DFT results

* GaN(0001) with OH on three of every four top Ga atoms and H2O on the fourth, with adsorbed NO, associative (non-dissociative) adsorption at 0.95 nm⁻²: RPBE-D3//r2SCAN+rVV10 (remark: not checked against measurements; the slab has an unscreened polarization field; the surface is metastable, as it has a lower form) adsorption energy, defined as E(adsorbate/surface) − E(surface) − E(free adsorbate) -0.18 eV
* Ru(EtCp)(dmpd) adsorbed on Ru(10-15) precovered with 1.2 (EtCp) per nm², 1.69 nm² cell, dmpd: 2,4-dimethylpentadienyl: r2SCAN+rVV10//rev-vdW-DF2 (remark: the same calculation in rev-vdW-DF2 missed its lab check on clean surfaces) energy of adsorption (negative = exothermic) -4.27 eV, shift in adsorption energy vs. the clean surface (positive if weaker) 0.43 eV
* HCOOH adsorbed on F-precovered Mo(321) with 10.8 F atoms per nm², in-plane cell area 1.11 nm²: RPBE//rev-vdW-DF2 (remark: the same calculation in rev-vdW-DF2 missed its lab check on clean surfaces) energy of adsorption (negative = exothermic) 0.22 eV, shift in adsorption energy vs. the clean surface (positive if weaker) 1.28 eV
* SiH2(NEt2)2 adsorbed on fluorinated rutile SnO2(110), with 4.7 terminal F and 4.7 bridging F per nm², associative (non-dissociative) adsorption at 0.58 nm⁻²: RPBE-D3//r2SCAN+rVV10 (remark: not checked against measurements; the gap nearly closes, so it's sensitive to the cell and method; depends on the slab's thickness; at best metastable, as a reacted form is lower in r2SCAN+rVV10) adsorption energy, defined as E(adsorbate/surface) − E(surface) − E(free adsorbate) -1.91 eV
* CO2 adsorbed on Cl-terminated Si(111), with one Cl on each top Si atom, associative (non-dissociative) adsorption at 0.87 nm⁻²: RPBE-D3//r2SCAN+rVV10 (remark: not checked against measurements) adsorption energy, defined as E(adsorbate/surface) − E(surface) − E(free adsorbate) -0.12 eV
* Co(Me-amd)2 adsorbed on Co/Si-terminated CoSi(100) precovered with 10.2 H per nm², 1.56 nm² cell, Me-amd: N,N'-dimethylacetamidinate: optB88-vdW//rev-vdW-DF2 (remark: the same calculation in rev-vdW-DF2 missed its lab check on clean surfaces) energy of adsorption (negative = exothermic) -3.27 eV, shift in adsorption energy vs. the clean surface (positive if weaker) 1.62 eV
* SiH2Cl2 adsorbed on 4H-SiC(000-1), with one H on each top C atom, coverage 1.02 per nm², intact: r2SCAN+rVV10 (remark: not checked against measurements) adsorption energy, defined as E(adsorbate/surface) − E(surface) − E(free adsorbate) -0.29 eV
* Mo(C6H6)2 on θ-TaN(0001), clean Ta-terminated slab, associative (non-dissociative) adsorption at 1.12 nm⁻²: rev-vdW-DF2 (remark: the same calculation in r2SCAN+rVV10 missed its lab check; partly dissociated, with a bond stretched by over 18%; the surface is metastable, as it has a lower form) adsorption energy, defined as E(adsorbate/surface) − E(surface) − E(free adsorbate) -5.05 eV
* (CH3)3CNH2 adsorbed on Ir(111) precovered with 1.9 (MeCp) per nm², 1.61 nm² cell: RPBE//rev-vdW-DF2 (remark: the same calculation in rev-vdW-DF2 missed its lab check on clean surfaces) energy of adsorption (negative = exothermic) 0.13 eV
* adsorbed NH3 on Rh(111) with preadsorbed CO at 9.9 per nm², in-plane cell area 1.01 nm²: rev-vdW-DF2 (remark: this method missed its lab check on clean surfaces) energy of adsorption (negative = exothermic) -1.53 eV, shift in adsorption energy vs. the clean surface (positive if weaker) -0.40 eV
* GeH4 on hydroxylated wurtzite-phase ZnO(0001) carrying 5.6 μ-OH groups per nm², associative (non-dissociative) adsorption at 0.92 nm⁻²: rev-vdW-DF2//r2SCAN+rVV10 (remark: not checked against measurements; the slab has an unscreened polarization field) adsorption energy, defined as E(adsorbate/surface) − E(surface) − E(free adsorbate) -0.26 eV
* CoCp2 adsorbed on bare β-Si3N4(0001), associative (non-dissociative) adsorption at 0.67 nm⁻²: RPBE-D3//r2SCAN+rVV10 (remark: not checked against measurements; partly dissociated, with a bond stretched by over 18%; the surface is metastable, as it has a lower form) adsorption energy, defined as E(adsorbate/surface) − E(surface) − E(free adsorbate) -3.64 eV